Calculated properties

[DFT (r2SCAN)] Mg2Ni3O8 (space group C2/m): calculated widest gap near the Fermi level = 1.171 eV, calculated gap between filled and empty levels = 1.171 eV
[B1WC] RbLi2BiCl6 (space group R-3), Sb substituting for Bi, 1 in 4: calculated widest gap near the Fermi level = 4.333 eV, calculated gap between filled and empty levels = 4.333 eV
[hybrid DFT (HSE06)] tetragonal Cs2CaCl2I2 (space group No. 139): calculated widest gap near the Fermi level = 5.372 eV, calculated gap between filled and empty levels = 5.372 eV
[hybrid DFT (HSE06)] triclinic Ga4Al2AsSb5 (space group No. 1), neutral gallium vacancy (VGa) (site 2 of 4), periodic cell with 36 atoms: calculated widest gap near the Fermi level = 0.836 eV, calculated gap between filled and empty levels = 0.000 eV
[vdW-DF2] Cs5Nb2S4Br9 (space group Immm), neutral Nb interstitial, 40-atom cell (remark: doubtful): calculated widest gap near the Fermi level = 0.535 eV
[BEEF-vdW] PbTiO3 (space group P21/m), neutral O vacancy (1-fold site), 30-atom cell: calculated widest gap near the Fermi level = 1.825 eV, calculated gap between filled and empty levels = 0.925 eV
[hybrid DFT (HSE06)] monoclinic Sr3SiCl2 (space group No. 12), sulfur substituting for chlorine (SCl), 1 in every 10 substituted: calculated widest gap near the Fermi level = 0.282 eV, calculated gap between filled and empty levels = 0.000 eV
[SOGGA] tetragonal Cu2MnSiSe4 (space group No. 121): calculated widest gap near the Fermi level = 0.348 eV, calculated gap between filled and empty levels = 0.348 eV
[hybrid DFT (HSE06)] cubic Cs2KIrO6 (space group No. 225), sulfur substituting for oxygen (SO), 1 in every 24 substituted (remark: doubtful): calculated widest gap near the Fermi level = 0.529 eV
[DFT-PBEsol] orthorhombic Al8P7As (space group No. 38), neutral aluminum vacancy (VAl) (site 5 of 6), periodic cell with 32 atoms (remark: doubtful: the cell, or its vacuum, may be too small for this result): calculated widest gap near the Fermi level = 0.879 eV
[RS-DDH] orthorhombic ZnBiInS4 (space group No. 74), neutral zinc vacancy (VZn), periodic cell with 28 atoms (remark: doubtful: the moment doesn't fit the electron count, so bands are partly filled on this k-mesh): calculated widest gap near the Fermi level = 0.974 eV, calculated gap between filled and empty levels = 0.000 eV, net spin moment of the cell = 1 μB, largest spin moment on one atom = 0.064 μB
[hybrid DFT (HSE06)] MgZn5S5Se (space group P3m1), neutral Zn vacancy (site 5 of 5), 36-atom cell (remark: doubtful: the moment doesn't fit the electron count, so bands are partly filled on this k-mesh): calculated widest gap near the Fermi level = 2.495 eV, calculated gap between filled and empty levels = 0.000 eV, net spin moment of the cell = 1 μB, largest spin moment on one atom = 0.396 μB
[DFT (LDA)] Pb4SeTe3 (space group Cmmm): calculated widest gap near the Fermi level = 0.375 eV, calculated gap between filled and empty levels = 0.375 eV
[hybrid DFT (HSE06)] ilmenite-type zinc metatitanate (space group No. 148), cadmium substituting for zinc (CdZn), 1 in every 8 substituted: calculated widest gap near the Fermi level = 4.835 eV, calculated gap between filled and empty levels = 4.835 eV; vs experimental value: undoped ZnTiO3 (R-3): band gap 3.1 eV
[DSH] orthorhombic CN (space group No. 58), nickel substituting for nitrogen (NiN), 1 in every 24 substituted: calculated widest gap near the Fermi level = 3.229 eV, calculated gap between filled and empty levels = 3.229 eV, net spin moment of the cell = 1 μB, largest spin moment on one atom = 0.311 μB
[rVV10] AsS2 (space group P21), Ni substituting for S (site 4 of 8), 1 in 16: calculated widest gap near the Fermi level = 0.985 eV, calculated gap between filled and empty levels = 0.985 eV
[HSEsol] tetragonal BaSrMnO4 (space group No. 107): calculated widest gap near the Fermi level = 2.196 eV, calculated gap between filled and empty levels = 2.196 eV, largest spin moment on one atom = 2.677 μB
[DFT (r2SCAN)] monoclinic MgSn3Zn4O8 (space group No. 6), nitrogen substituting for oxygen (NO) (site 8 of 8), 1 in every 16 substituted: calculated widest gap near the Fermi level = 1.015 eV, calculated gap between filled and empty levels = 0.704 eV
[DFT (r2SCAN)] trigonal InGa2P3 (space group No. 156), cadmium substituting for gallium (CdGa) (site 3 of 4), 1 in every 12 substituted: calculated widest gap near the Fermi level = 1.148 eV, calculated gap between filled and empty levels = 0.000 eV
[BLYP] monoclinic K2PtAs2 (space group No. 15), neutral platinum vacancy (VPt), periodic cell with 30 atoms: calculated widest gap near the Fermi level = 0.868 eV, calculated gap between filled and empty levels = 0.868 eV
[hybrid DFT (HSE06)] monoclinic SnGe6STe6 (space group No. 8): calculated widest gap near the Fermi level = 0.714 eV, calculated gap between filled and empty levels = 0.714 eV
[DFT (r2SCAN)] KNbO3 (space group P4mm), Ra substituting for K, 1 in 6: calculated widest gap near the Fermi level = 2.104 eV, calculated gap between filled and empty levels = 0.000 eV
[hybrid DFT (HSE06)] Cs2SnSb2 (space group C2/c), neutral Sb vacancy, 30-atom cell: calculated widest gap near the Fermi level = 0.611 eV, calculated gap between filled and empty levels = 0.611 eV, net spin moment of the cell = 1 μB, largest spin moment on one atom = 0.157 μB
[DFT-PBEsol] orthorhombic Ag2BiAlS4 (space group No. 31): calculated widest gap near the Fermi level = 1.069 eV, calculated gap between filled and empty levels = 1.069 eV
[BLYP] cubic NaBaIrH6 (space group No. 216), nickel substituting for iridium (NiIr), 1 in every 4 substituted (remark: doubtful: the moment doesn't fit the electron count, so bands are partly filled on this k-mesh): calculated widest gap near the Fermi level = 2.392 eV, calculated gap between filled and empty levels = 0.000 eV
[DFT (r2SCAN)] monoclinic scandium sesquiselenide (space group No. 15), yttrium substituting for scandium (YSc) (site 1 of 2), 1 in every 12 substituted: calculated widest gap near the Fermi level = 1.004 eV, calculated gap between filled and empty levels = 1.004 eV; vs experimental value: undoped Sc2Se3 (Fddd): band gap 2.13 eV
[DD-RSH-CAM] cubic Mg3HgSe4 (space group No. 215), thallium substituting for mercury (TlHg), 1 in every 4 substituted: calculated widest gap near the Fermi level = 1.335 eV, calculated gap between filled and empty levels = 0.619 eV, net spin moment of the cell = 1 μB, largest spin moment on one atom = 0.237 μB
[r2SCAN+rVV10] Li2SO4 (space group Cmcm), neutral Li-on-S antisite, 42-atom cell: calculated widest gap near the Fermi level = 3.716 eV, calculated gap between filled and empty levels = 1.406 eV
[DD-RSH-CAM] RbCl2 (space group I4/mmm), neutral Rb interstitial, 30-atom cell (remark: doubtful): calculated widest gap near the Fermi level = 1.618 eV, calculated gap between filled and empty levels = 1.155 eV
[hybrid DFT (HSE06)] NaCl-type magnesium selenide, silicon substituting for magnesium (SiMg), 1 in every 27 substituted: calculated widest gap near the Fermi level = 2.192 eV, calculated gap between filled and empty levels = 2.192 eV; vs experimental value: undoped MgSe (zinc blende, F-43m): band gap 4.05 eV (300 K)
[hybrid DFT (HSE06)] trigonal CsScHgF6 (space group No. 149), neutral oxygen interstitial (O_i), periodic cell with 27 atoms: calculated widest gap near the Fermi level = 4.736 eV, calculated gap between filled and empty levels = 4.736 eV
[vdW-DF-C09] BaSe2O5 (space group C2/c): calculated widest gap near the Fermi level = 2.901 eV, calculated gap between filled and empty levels = 2.901 eV